Computed values

Task: estimate the PBE0 result for ordered Ga0.25Al0.75N in Pm.
Answer: magnetization M 0.00 μ_B/atom

Task: estimate the HSE result for Ag2MgSnS4 in I-42m.
Answer: magnetization M 0.00 μ_B/atom

Q: What does r²SCAN give for Ca5In2Sb6 in Pbam?
A: The magnetization M is 0.00 μ_B/atom.

Q: What does GGA-PBEsol give for Sc8SbSi7O28 in Cm (remark: the magnetic order is undecided)?
A: The magnetization M is 0.02 μ_B/atom.